{"compound": "amorphous indium gallium zinc oxide with an atomic ratio of In:Ga:Zn = 2:3:1", "system": "nearest metal to an H on metal at an O vacancy holding one H (charge +1)", "method": "r2SCAN", "remark": "such values missed their lab check; a learned potential made the glass; some sites include a lasting rearrangement of the glass", "size of the quadrupole coupling C_Q of ⁷¹Ga (mean over 6 sites where that is Ga) [MHz]": 19.1, "size of the quadrupole coupling C_Q of ⁷¹Ga (lowest of 6 sites where that is Ga) [MHz]": 13.8, "size of the quadrupole coupling C_Q of ⁷¹Ga (highest of 6 sites where that is Ga) [MHz]": 27.9, "scatter (1σ) of the size of the quadrupole coupling C_Q of ⁷¹Ga (over 6 sites where that is Ga) [MHz]": 5.6}